When a ferroelectric Pca2_1 HfO2(001) film sandwiched between Hf(0001) electrodes under short-circuit conditions (8 cation planes thick, hcp Hf strained to fit the film, abrupt single-domain model, polarization counted from cubic fluorite, planes counted from the interface that the polarization points away from) is calculated with r2SCAN+rVV10 (remark: not checked against measurements; the electrode is strained by up to 5.6%), the mean cation Bader charge in cation plane 7 is 2.65 e and the mean cation Bader charge in cation plane 8 is 2.03 e.
We ran PBE0-D3(BJ)//ωB97X-D3(BJ) on the DEA reaction of an isolated Ge(CF3) molecule yielding Ge⁻ and neutral CF3 (remark: not checked against measurements) and found that its thermochemical threshold energy at 0 K is 1.16 eV.
When the TiI4 adsorbate on the N/Ti-terminated TiN(100) facet is calculated with detailed balance with unit sticking on optB88-vdW//rev-vdW-DF2 (remark: the same calculation in rev-vdW-DF2 missed its lab check on binding energies; an adsorbed state has a lower form, perhaps behind a barrier), the log10 of the desorption rate constant in s⁻¹ (200 °C) is -5.3, the log10 of the desorption rate constant in s⁻¹ (300 °C) is -1.4 and the log10 of the desorption rate constant in s⁻¹ (400 °C) is 1.2.
We ran DFT (PBEsol) on atomic sulfur adsorbed on the (111) surface of platinum [Fm-3m] (unreconstructed, with the B step (close-packed, with a triangular microfacet), on the vicinal (332) surface with terraces 12.8 Å wide, one S per 8.3 Å of step, with S in the terrace's middle, in an fcc hollow, bonded to 3 Pt of the terrace) (remark: converged only to about 0.04 eV) and found that its change in the work function from the clean surface's is -0.16 eV.
When a Ti atom (bonded to 3 N at 2.05 to 2.10 Å, 2 O at 2.27 to 2.32 Å and 1 Zr at 3.53 Å; in the electrode's outer plane that the polarization points towards) in a stack of orthorhombic Hf0.5Zr0.5O2 between TiN(111) electrodes is calculated with r2SCAN ΔSCF (remark: atoms' shifts narrowly missed their lab check; one small model of the interface; the stack's own moments are left out), the core-level Ti 2p3/2 binding energy (from the Fermi level, calibrated to one measured line) is 454.61 eV and the core-level Ti 2p binding-energy shift (relative to the mean line inside the electrode) is -0.50 eV.
When SiH2I2(ads) → SiH2I(ads) + I(ads) on Si-terminated CoSi2(111) is calculated with harmonic transition-state theory on r2SCAN+rVV10//rev-vdW-DF2 (remark: the same calculation in rev-vdW-DF2 missed its lab check on barriers), the log10 of the forward rate constant in s⁻¹ (200 °C) is 10.1, the log10 of the forward rate constant in s⁻¹ (300 °C) is 10.5, the log10 of the forward rate constant in s⁻¹ (400 °C) is 10.8, the log10 of the backward rate constant in s⁻¹ (300 °C, per site at unit coverages) is -3.1 and the log10 of the reaction probability per collision from the gas (300 °C) is -2.0.
We ran DFT (PBEsol) on polar orthorhombic (Pca21) HfO2 with Y on 12.5% of the cation sites and compensating vacancies on 3.12% of the O sites, with the dopants filling adjacent cation planes in turn, normal to the polar phase's a axis (stress-free, Hf28Y4O62 cell, single domain, axis 1 the long one and 3 along the polarization as counted from fluorite) (remark: not checked against measurements) and found that its elastic constant C11 is 358 GPa, its elastic constant C22 is 377 GPa, its elastic constant C33 is 372 GPa, its elastic constant C23 is 129 GPa, its elastic constant C13 is 119 GPa and its elastic constant C12 is 148 GPa.
We ran r2SCAN+rVV10 with HSE06 band edges on the point defect Cr_i in orthorhombic germanium monoselenide (remark: a lower state may be missing) and found that its zero phonon line (electron capture at charge +2) is 0.82 eV.
When the reaction Si-N + HBr → Si-Br + H-N of one molecule with one Si-N bond in a-SiCN:H with 39 at.% H (modeled as Si36N22C28H54) (at one 1.77 Å bond picked as typical, with the attacked Si bonded to 3 N and 1 C, and the leaving N to 3 Si at angles of 118° and 122° to the bond, with the molecule beside it, before it reacts) is calculated with r2SCAN+rVV10 (remark: the glass is a bond-switching model; the molecule is no longer intact at the start), the distance from the attacked Si to the leaving N is 1.94 Å, the distance from the attacked Si to the molecule's Br is 3.90 Å, the distance from the molecule's Br to the transferred H is 2.51 Å and the distance from the leaving N to the transferred H is 1.05 Å.
We ran ωB97X-D3(BJ) on the transition structure for gas-phase silyl-group transfer between HfCl4 and SiH4 to form Hf(SiH3)Cl3 and HCl (singlet path) and found that its H-Cl distance (forming bond) is 1.38 Å and its H-Cl Mayer bond order (forming bond) is 0.67.
When oxygen-vacancy–nitrogen complex near the interface of an amorphous HfO2 film on amorphous InGaZn4O7 (1.8 Å into the amorphous InGaZn4O7 from interface 1) is calculated with HISS (remark: one site in one model; the glass itself may hold the carrier; includes a wider rearrangement of the stack; the same calculation in HSE06 missed its lab check), the transition level above valence band of amorphous InGaZn4O7 (+3/-1) is 2.77 eV.
When a free-standing (-111) slab of monoclinic (P21/c) HfO2 with 6 cation layers (bare, doped with 1 Al for Hf and 1 interstitial H per 44 Å² cell, dopants in the outermost cation layer) is calculated with r2SCAN on r2SCAN+rVV10 geometries (remark: the same calculation in r2SCAN+rVV10 missed its lab check), the segregation energy from the film's middle (negative if favorable) is -1.318 eV per Al.
We ran r2SCAN+rVV10 on the reaction OctPO3H2 → C8H18O3P* + H* (by O-H scission; OctPO3H2 = octylphosphonic acid) on clean Cu(111) (1.48 nm² cell) (remark: this method missed its lab check on barriers; crowded by its periodic images) and found that its activation barrier (from the adsorbed state) is 0.64 eV and its transition-state energy (relative to the separated reactants) is -1.22 eV.
When the (4-1-30) surface of Ru [P63/mmc] (unreconstructed, terrace ending in a close pair of planes, vicinal to (10-10), second lowest-energy edge termination in PBEsol, whose least coordinated atom is Ru with 5 neighbours) is calculated with r2SCAN+rVV10 on rescaled PBEsol geometries (remark: not checked against measurements; run without spin, though a magnetic state lies lower), the work function is 4.48 eV. Experiment gives Ru (hcp, P63/mmc) a work function of 4.71 eV (298 K).
When Cl substituting for Rh at the Σ3 (112)[1-10] symmetric tilt grain boundary in CsCl-type RhAl (substituting on the most open Rh site, one solute atom per 0.87 nm²) is calculated with r2SCAN meta-GGA (remark: not checked against measurements), the segregation energy from a substitutional site in bulk RhAl (negative if bound) is -0.55 eV.
When Al–Gd co-doped polar o-phase HfO2 (Pca2_1) with Al on 3.12% and Gd on 3.12% of cation sites, compensated by vacancies on 1.56% of O sites (stress-free, one quasi-random Hf30AlGdO63 cell, uniform polarization reversal through the tetragonal structure) is calculated with HSE06 on r2SCAN+rVV10 geometries (remark: the tetragonal structure is distorted; 4f levels left out), the theoretical band gap (at the transition state) is 5.91 eV.
We ran transition-state theory on r2SCAN+rVV10 on one He atom in amorphous SiO2 (remark: a learned potential made the glass; uncertain by an order of magnitude or more) and found that its log10 of the permeability in mol/(m s Pa) (dilute gas, 200 °C, median over 5 cells) is -15.3, its log10 of the permeability in mol/(m s Pa) (dilute gas, 400 °C, median over 5 cells) is -14.6 and its log10 of the permeability in mol/(m s Pa) (dilute gas, 900 °C, median over 5 cells) is -13.9.
We ran rev-vdW-DF2//r2SCAN+rVV10 on the reaction MoCl5 → MoCl4* + Cl* (opening one of the surface's Si-Si bonds) on Si(100) (2×1) reconstructed surface with every dimer atom capped by one H (1.18 nm² cell) (remark: not checked against measurements) and found that its reaction energy (from the separated reactants to the adsorbed products) is -0.63 eV.
We ran B3LYP-D4/C-PCM with no outer waters on aqueous C4H16N3³⁺ (singlet, protonated at amine N ×3; ligand, in any protonation state: diethylenetriamine) and found that its N-H bond length of the most positive H is 1.030 Å and its zero-point energy is 604.1 kJ/mol.
When the reaction NH* + O* → OH* + N* on Mo(110) is calculated with non-spin-polarized r2SCAN+rVV10//rev-vdW-DF2 (remark: the same calculation in rev-vdW-DF2 missed its lab check; these minima needn't be the lowest), the forward barrier from the local minimum just before the transition state is 1.599 eV and the reverse barrier from the local minimum just after the transition state is 0.654 eV.
When the reaction H* + H* → H2(g) (recombinative desorption) at neighbouring atoms of two dimers in one row (Si-H and Si-H) on otherwise clean 2×1-reconstructed Si(001) with the first atom's dimer partner replaced by one As atom (2.36 nm² cell) is calculated with HSE06-D3(BJ)//r2SCAN+rVV10 (remark: r2SCAN+rVV10 missed its lab check on barriers; a bare dimer is flat rather than buckled in some state), the activation barrier is 2.23 eV and the reverse barrier (from the adsorbed products) is 0.08 eV.
We ran B2GP-PLYP-D3(BJ)//ωB97X-D3(BJ) on gaseous Mo(CO)2(N2) (name: dicarbonyl(dinitrogen)molybdenum) and found that its vertical ionization energy is 7.96 eV.
We ran PBE0-D3(BJ)//ωB97X-D3(BJ) on the gas-phase dissociative electron attachment e⁻ + MoCpBr → MoCp + Br⁻ (remark: not checked against measurements) and found that its thermochemical threshold energy at 0 K is 1.42 eV.
We ran harmonic transition-state theory on rev-vdW-DF2 on CH3O(ads) → HCHO(ads) + H(ads) on Si-terminated TaSi2(10-12) (remark: this method missed its lab check on barriers) and found that its log10 of the forward rate constant in s⁻¹ (200 °C) is -2.4, its log10 of the forward rate constant in s⁻¹ (300 °C) is 0.2 and its log10 of the forward rate constant in s⁻¹ (400 °C) is 2.1.